DFT results

RPBE on r2SCAN+rVV10 geometries predicts that a short-circuited SrRuO3/BaTiO3/SrRuO3 (001) capacitor with a tetragonal P4mm film and SrO-terminated electrodes (17 cation planes with TiO2 outermost, SrRuO3 (Pm-3m perovskite) strained to the film's in-plane cell, sharp-interface monodomain model) (remark: the same calculation in r2SCAN+rVV10 missed its lab check; a band edge may be pinned at the Fermi level; includes any change in the interface's bonding) has a change in electron barrier height on polarisation reversal (pointing away from the electrode minus towards it) of 0.66 eV.
PBEsol on r2SCAN+rVV10 geometries gives a short-circuited Ru(0001)/Hf0.5Zr0.5O2(111)/Ru(0001) capacitor with a polar Pca2_1 film (6 cation planes thick, ordered alloy, hcp Ru strained to fit the film, abrupt single-domain model, polarization counted from cubic fluorite, with 1/2 O added for each outermost cation at its top interface, at the bottom electrode) (remark: the same calculation in r2SCAN+rVV10 missed its lab check; includes any change in the interface's bonding) a change in electron barrier height on polarisation reversal (pointing away from the electrode minus towards it) of -0.15 eV.
LDA on r2SCAN+rVV10 geometries gives (0001)-oriented wurtzite GaN between short-circuited nitrogen-terminated ZrN(111) electrodes (tFE = 8 cation layers, ZrN (rock salt) strained to the FE, abrupt interfaces, single domain) (remark: the same calculation in r2SCAN+rVV10 missed its lab check; carriers spilled into the film in r2SCAN+rVV10, so barriers and fields reflect a pinned band edge, not the interface; includes any change in the interface's bonding) a change in electron barrier height on polarisation reversal (pointing away from the electrode minus towards it) of -1.11 eV.
LDA on r2SCAN+rVV10 geometries gives (0001)-oriented wurtzite Zn0.67Mg0.33O between short-circuited nitrogen-terminated NbN(111) electrodes (monodomain ordered-alloy ferroelectric (zigzag minority-cation chains) 8 cation layers thick, B1 NbN constrained to its in-plane lattice, abrupt interfaces) (remark: the same calculation in r2SCAN+rVV10 missed its lab check; an electrode reconstructed; a band edge is near the Fermi level in r2SCAN+rVV10, so carriers may spill into the film; includes any change in the interface's bonding) a change in electron barrier height on polarisation reversal (pointing away from the electrode minus towards it) of -0.16 eV.
PBEsol on r2SCAN+rVV10 geometries gives the Pt(111)/w-Al0.67Sc0.33N(0001)/Pt(111) capacitor in short circuit (8 cation planes thick, ordered alloy with zigzag chains of the rarer cation, fcc Pt strained to fit the film, single domain, with 1 N added for each outermost cation at its top interface, at the bottom electrode) (remark: the same calculation in r2SCAN+rVV10 missed its lab check; an interface reacted; includes any change in the interface's bonding) a change in electron barrier height on polarisation reversal (pointing away from the electrode minus towards it) of -0.34 eV.
PBEsol with a finer k-mesh on r2SCAN+rVV10 geometries gives a shorted capacitor of polar (Pca21) Hf0.5Zr0.5O2 (001) between N-ended NbN(111) electrodes (8 cation planes thick, ordered alloy, rock-salt NbN strained to fit the film, abrupt single-domain model, polarization counted from cubic fluorite) (remark: the same calculation in r2SCAN+rVV10 missed its lab check; an electrode reconstructed; includes any change in the interface's bonding) a change in electron barrier height on polarisation reversal (pointing away from the electrode minus towards it) of -1.28 eV.
r2SCAN+rVV10 predicts that a short-circuited W(110)/Hf0.5Zr0.5O2(001)/W(110) capacitor with a polar Pca2_1 film (8 cation planes thick, ordered alloy, bcc W strained to fit the film, abrupt single-domain model, polarization counted from cubic fluorite, with Al in place of all the outermost cations and 1/2 O removed for each outermost cation at its top interface, at the bottom electrode) (remark: this method missed its lab check; includes any change in the interface's bonding) has a change in electron barrier height on polarisation reversal (pointing away from the electrode minus towards it) of -0.39 eV, a change in electron barrier height on polarisation reversal (away from the electrode minus towards it, rescaled to a thick film) of -0.41 eV and a λ_eff of -0.033 Å.
RPBE on r2SCAN+rVV10 geometries predicts that the Mo(110)/w-AlN(0001)/Mo(110) capacitor in short circuit (MFM stack with abrupt interfaces, single-domain FE of 6 cation layers, BCC molybdenum strained to the FE lattice) (remark: the same calculation in r2SCAN+rVV10 missed its lab check; the film is so thin that its interfaces distort its middle; includes any change in the interface's bonding) has a change in electron barrier height on polarisation reversal (pointing away from the electrode minus towards it) of -0.62 eV.
PBEsol with a finer k-mesh on r2SCAN+rVV10 geometries gives a shorted capacitor of polar (Pca21) Hf0.5Zr0.5O2 (001) between IrAl(110) electrodes (8 cation planes thick, ordered alloy, CsCl-type IrAl strained to fit the film, abrupt single-domain model, polarization counted from cubic fluorite) (remark: the same calculation in r2SCAN+rVV10 missed its lab check; includes any change in the interface's bonding) a change in electron barrier height on polarisation reversal (pointing away from the electrode minus towards it) of 0.03 eV.
RPBE on r2SCAN+rVV10 geometries predicts that a shorted metal-ferroelectric-metal structure of Pca2_1 HfO2(001) with Mo-terminated MoN(0001) as top and bottom electrodes (8 cation layers, mismatch taken up by straining the NiAs-type MoN, abrupt interfaces, no domain walls, P = 0 taken at cubic fluorite) (remark: the same calculation in r2SCAN+rVV10 missed its lab check; the electrode is strained by up to 5.7%; includes any change in the interface's bonding) has a change in electron barrier height on polarisation reversal (pointing away from the electrode minus towards it) of -0.43 eV.
spin-polarized r2SCAN+rVV10 on geometries relaxed without spin predicts that a metal-ferroelectric-metal stack of (111)-oriented Pca2_1 ZrO2 and N-terminated VN(111) at zero bias (thickness: 6 cation planes, electrodes: VN (B1) strained to the film, model: abrupt single-domain, P reference: cubic fluorite) (remark: the same calculation in r2SCAN+rVV10 missed its lab check; the electrode is strained by up to 6.5%; an electrode reconstructed; includes any change in the interface's bonding) has a change in electron barrier height on polarisation reversal (pointing away from the electrode minus towards it) of -0.39 eV.
LDA on r2SCAN+rVV10 geometries predicts that a Pca21 ZrO2(001) capacitor with LaO-terminated LaNiO3(001) electrodes under short-circuit boundary conditions (8 cation planes thick, cubic perovskite LaNiO3 strained to fit the film, abrupt single-domain model, polarization counted from cubic fluorite) (remark: the same calculation in r2SCAN+rVV10 missed its lab check; the electrode is strained by up to 5.7%; an electrode reconstructed; includes any change in the interface's bonding) has a change in electron barrier height on polarisation reversal (pointing away from the electrode minus towards it) of 0.30 eV.
TASK on r2SCAN+rVV10 geometries predicts that a shorted capacitor of wurtzite Al0.67Sc0.33N (0001) between N-ended ZrN(111) electrodes (8 cation planes thick, ordered alloy with zigzag chains of the rarer cation, rock-salt ZrN strained to fit the film, abrupt single-domain model) (remark: the same calculation in r2SCAN+rVV10 missed its lab check; an electrode reconstructed; includes any change in the interface's bonding) has a change in electron barrier height on polarisation reversal (pointing away from the electrode minus towards it) of 0.86 eV.
TASK on r2SCAN+rVV10 geometries gives a short-circuited ZrB2(0001)/AlN(0001)/ZrB2(0001) capacitor with a wurtzite film and B-terminated electrodes (thickness = 8 cation planes, misfit strain applied to the AlB2-type ZrB2 electrodes, abrupt interfaces and a single domain assumed) (remark: the same calculation in r2SCAN+rVV10 missed its lab check; includes any change in the interface's bonding) a change in electron barrier height on polarisation reversal (pointing away from the electrode minus towards it) of -1.54 eV.
PBEsol on r2SCAN+rVV10 geometries predicts that the Pt(001)/P4mm-PbTiO3(001)/Pt(001) junction in short circuit (tFE = 17 cation layers, TiO2-terminated, film strain εxx = εyy = -1%, FCC Pt strained to the FE lattice, sharp interfaces, single domain) (remark: the same calculation in r2SCAN+rVV10 missed its lab check; includes any change in the interface's bonding) has a change in electron barrier height on polarisation reversal (pointing away from the electrode minus towards it) of 0.05 eV.
TASK on r2SCAN+rVV10 geometries gives a shorted capacitor of tetragonal (P4mm) PbZr0.5Ti0.5O3 (001) between Ag(001) electrodes (17 cation planes thick, ending in (Zr,Ti)O2, ordered alloy, fcc Ag strained to fit the film, abrupt single-domain model) (remark: the same calculation in r2SCAN+rVV10 missed its lab check; sensitive to the k-mesh; a band edge is near the Fermi level in r2SCAN+rVV10, so carriers may spill into the film; includes any change in the interface's bonding) a change in electron barrier height on polarisation reversal (pointing away from the electrode minus towards it) of 1.77 eV.
r2SCAN+rVV10 predicts that a metal-ferroelectric-metal stack of (111)-oriented Pca2_1 Hf0.5Zr0.5O2 and N-terminated VN(111) at zero bias (cation-ordered monodomain film of 6 cation layers, rocksalt VN electrodes strained to the film lattice, sharp interfaces, P relative to cubic fluorite) (remark: this method missed its lab check; the electrode is strained by up to 6.9%; an electrode reconstructed; includes any change in the interface's bonding) has a change in electron barrier height on polarisation reversal (pointing away from the electrode minus towards it) of 0.15 eV, a change in electron barrier height on polarisation reversal (away from the electrode minus towards it, rescaled to a thick film) of 0.17 eV and a λ_eff of 0.023 Å.
RPBE on r2SCAN+rVV10 geometries predicts that a short-circuited Mo(110)/HfO2(001)/Mo(110) capacitor with a polar Pca2_1 film (6-cation-layer film, bcc-Mo strained to the film lattice, abrupt monodomain model, polarization referenced to the cubic fluorite phase) (remark: the same calculation in r2SCAN+rVV10 missed its lab check; the film is so thin that its interfaces distort its middle; includes any change in the interface's bonding) has a change in electron barrier height on polarisation reversal (pointing away from the electrode minus towards it) of -0.19 eV.
LDA on r2SCAN+rVV10 geometries gives the Pt(001)/P4mm-PbZr0.5Ti0.5O3(001)/Pt(001) junction in short circuit (17 cation planes thick, ending in (Zr,Ti)O2, ordered alloy, fcc Pt strained to fit the film, abrupt single-domain model) (remark: the same calculation in r2SCAN+rVV10 missed its lab check; includes any change in the interface's bonding) a change in electron barrier height on polarisation reversal (pointing away from the electrode minus towards it) of 0.41 eV.
r2SCAN+rVV10 predicts that a shorted metal-ferroelectric-metal structure of Pca2_1 Hf0.5Zr0.5O2(001) with Ti-terminated TiN(111) as top and bottom electrodes (8 cation planes thick, ordered alloy, rock-salt TiN strained to fit the film, abrupt single-domain model, polarization counted from cubic fluorite, with 1/6 O removed for each outermost cation at its top interface, at the bottom electrode) (remark: this method missed its lab check; a band edge is near the Fermi level in r2SCAN+rVV10, so carriers may spill into the film; includes any change in the interface's bonding) has a change in electron barrier height on polarisation reversal (pointing away from the electrode minus towards it) of 0.34 eV, a change in electron barrier height on polarisation reversal (away from the electrode minus towards it, rescaled to a thick film) of 0.39 eV and a λ_eff of 0.031 Å.
PBEsol with a finer k-mesh on r2SCAN+rVV10 geometries gives a shorted capacitor of tetragonal (P4mm) BaTiO3 (001) between Ir-ended IrAl(001) electrodes (17 cation planes thick, ending in TiO2, CsCl-type IrAl strained to fit the film, abrupt single-domain model) (remark: the same calculation in r2SCAN+rVV10 missed its lab check; the electrode is strained by up to 6.2%; carriers spilled into the film in r2SCAN+rVV10, so barriers and fields reflect a pinned band edge, not the interface; includes any change in the interface's bonding) a change in electron barrier height on polarisation reversal (pointing away from the electrode minus towards it) of 0.45 eV.
RPBE on r2SCAN+rVV10 geometries gives (0001)-oriented wurtzite-type Al0.67Sc0.33N between Zr(0001) electrodes at zero bias (8-cation-layer film, minority cations ordered in zigzag chains, hcp-Zr electrodes strained to the film lattice, monodomain) (remark: the same calculation in r2SCAN+rVV10 missed its lab check; an interface reacted; a band edge may be pinned at the Fermi level; includes any change in the interface's bonding) a change in electron barrier height on polarisation reversal (pointing away from the electrode minus towards it) of -0.05 eV.
PBEsol on r2SCAN+rVV10 geometries gives the Pt(111)/w-Ga0.67Sc0.33N(0001)/Pt(111) capacitor in short circuit (8 cation layers, ordered zigzag chains of the minority cation, mismatch taken up by straining the fcc Pt, abrupt interfaces, no domain walls) (remark: the same calculation in r2SCAN+rVV10 missed its lab check; includes any change in the interface's bonding) a change in electron barrier height on polarisation reversal (pointing away from the electrode minus towards it) of -0.26 eV.
PBEsol with a finer k-mesh on r2SCAN+rVV10 geometries predicts that a shorted metal-ferroelectric-metal structure of Pca2_1 Hf0.5Zr0.5O2(111) with W-terminated WN(0001) as top and bottom electrodes (single-domain ordered-alloy film of 6 cation layers, abrupt interfaces, NiAs-type WN coherently strained to the film, cubic fluorite as the polarization reference) (remark: the same calculation in r2SCAN+rVV10 missed its lab check; includes any change in the interface's bonding) has a change in electron barrier height on polarisation reversal (pointing away from the electrode minus towards it) of -0.56 eV.
r2SCAN+rVV10 predicts that the Pd(001)/P4mm-PbTiO3(001)/Pd(001) junction in short circuit (17 cation planes thick, ending in TiO2, fcc Pd strained to fit the film, abrupt single-domain model) (remark: this method missed its lab check; carriers spilled into the film in r2SCAN+rVV10, so barriers and fields reflect a pinned band edge, not the interface; includes any change in the interface's bonding) has a change in electron barrier height on polarisation reversal (pointing away from the electrode minus towards it) of 1.09 eV, a change in electron barrier height on polarisation reversal (away from the electrode minus towards it, rescaled to a thick film) of 1.37 eV and a λ_eff of 0.066 Å.
LDA on r2SCAN+rVV10 geometries predicts that an MFM capacitor of tetragonal (P4mm) PbTiO3 (001) with its TiN(001) top and bottom electrodes shorted (16 cation planes thick, ending in TiO2 below and PbO above, rock-salt TiN strained to fit the film, abrupt single-domain model, at the top electrode) (remark: the same calculation in r2SCAN+rVV10 missed its lab check; the electrode is strained by up to 8.1%; sensitive to the k-mesh; carriers spilled into the film in r2SCAN+rVV10, so barriers and fields reflect a pinned band edge, not the interface; includes any change in the interface's bonding) has a change in electron barrier height on polarisation reversal (pointing away from the electrode minus towards it) of 0.13 eV.
spin-polarized r2SCAN+rVV10 on geometries relaxed without spin predicts that a short-circuited SrIrO3/PbZr0.5Ti0.5O3/SrIrO3 (001) capacitor with a tetragonal P4mm film and SrO-terminated electrodes (17 cation planes thick, ending in (Zr,Ti)O2, ordered alloy, cubic perovskite SrIrO3 strained to fit the film, abrupt single-domain model) (remark: the same calculation in r2SCAN+rVV10 missed its lab check; sensitive to spin; a band edge is near the Fermi level in r2SCAN+rVV10, so carriers may spill into the film; includes any change in the interface's bonding) has a change in electron barrier height on polarisation reversal (pointing away from the electrode minus towards it) of 2.09 eV.
LDA on r2SCAN+rVV10 geometries gives a short-circuited SrRuO3/PbZr0.5Ti0.5O3/SrRuO3 (001) capacitor with a tetragonal P4mm film and SrO-terminated electrodes (17 cation planes thick, ending in (Zr,Ti)O2, ordered alloy, cubic perovskite SrRuO3 strained to fit the film, abrupt single-domain model) (remark: the same calculation in r2SCAN+rVV10 missed its lab check; sensitive to spin; a band edge is near the Fermi level in r2SCAN+rVV10, so carriers may spill into the film; includes any change in the interface's bonding) a change in electron barrier height on polarisation reversal (pointing away from the electrode minus towards it) of 1.82 eV.
TASK on r2SCAN+rVV10 geometries gives the Al(001)/P4mm-KNbO3(001)/Al(001) junction in short circuit (16 cation planes thick, ending in NbO2 below and KO above, fcc Al strained to fit the film, abrupt single-domain model, at the bottom electrode) (remark: the same calculation in r2SCAN+rVV10 missed its lab check; an electrode reconstructed; sensitive to the k-mesh; carriers spilled into the film in r2SCAN+rVV10, so barriers and fields reflect a pinned band edge, not the interface; includes any change in the interface's bonding) a change in electron barrier height on polarisation reversal (pointing away from the electrode minus towards it) of 0.07 eV.
r2SCAN+rVV10 gives a shorted capacitor of polar (Pca21) Hf0.5Zr0.5O2 (001) between Mo(110) electrodes (8 cation planes thick, ordered alloy, bcc Mo strained to fit the film, abrupt single-domain model, polarization counted from cubic fluorite, with 1/2 O removed and 1/2 F added for each outermost cation at its top interface, at the top electrode) (remark: this method missed its lab check; includes any change in the interface's bonding) a change in electron barrier height on polarisation reversal (pointing away from the electrode minus towards it) of 0.03 eV, a change in electron barrier height on polarisation reversal (away from the electrode minus towards it, rescaled to a thick film) of 0.03 eV and a λ_eff of 0.003 Å.
RPBE on r2SCAN+rVV10 geometries predicts that a short-circuited SrRuO3/PbTiO3/SrRuO3 (001) capacitor with a tetragonal P4mm film and SrO-terminated electrodes (17 cation planes thick, ending in TiO2, cubic perovskite SrRuO3 strained to fit the film, abrupt single-domain model, with Hf in place of all the outermost cations at its top interface, at the top electrode) (remark: the same calculation in r2SCAN+rVV10 missed its lab check; sensitive to spin; a band edge is near the Fermi level in r2SCAN+rVV10, so carriers may spill into the film; carriers spilled into the film in r2SCAN+rVV10, so barriers and fields reflect a pinned band edge, not the interface; includes any change in the interface's bonding) has a change in electron barrier height on polarisation reversal (pointing away from the electrode minus towards it) of 0.83 eV.
RPBE on r2SCAN+rVV10 geometries gives the SrNbO3(001)/wz-Al0.67Sc0.33N(0001)/SrNbO3(001) heterostructure in short circuit with SrO electrode termination at both interfaces (8 cation planes thick, ordered alloy with zigzag chains of the rarer cation, cubic perovskite SrNbO3 strained to fit the film, abrupt single-domain model) (remark: the same calculation in r2SCAN+rVV10 missed its lab check; an electrode reconstructed; carriers spilled into the film in r2SCAN+rVV10, so barriers and fields reflect a pinned band edge, not the interface; includes any change in the interface's bonding) a change in electron barrier height on polarisation reversal (pointing away from the electrode minus towards it) of 2.15 eV.